Crystal & Space group & Case & Theory & Result \\
\hline
h-BN & P63/mmc & Mg on B's site next to O on N's site, at the measured lattice, charge -1, spin 1/2, about Cs symmetry & HSE06 & spin population summed over all B atoms 0.61 electrons; spin population summed over all Mg atoms 0.17 electrons; spin population summed over all N atoms 0.18 electrons; spin population summed over all O atoms 0.04 electrons \\
Si2N2O (disilicon dinitride oxide) & Cmc21 & B dopant on a Si site complexed with an O-on-N antisite defect (B(Si)–O(N)), +1 charge state, S = 1/2, symmetry close to C1 & DD-PBE0 on HSE06 geometries & spin population summed over all B atoms -0.01 electrons; spin population summed over all N atoms 0.95 electrons; spin population summed over all O atoms 0.07 electrons; spin population summed over all Si atoms -0.01 electrons \\
HfSiO4 (hafnium(IV) silicate) & I41/amd & B dopant on a Si site complexed with a vacant O site (B(Si)–Va(O)), charge state 0, total spin 1/2, point group approx. Cs & PBEsol on HSE06 geometries & spin population summed over all B atoms 0.08 electrons; spin population summed over all Hf atoms 0.59 electrons; spin population summed over all O atoms 0.32 electrons; spin population summed over all Si atoms 0.01 electrons \\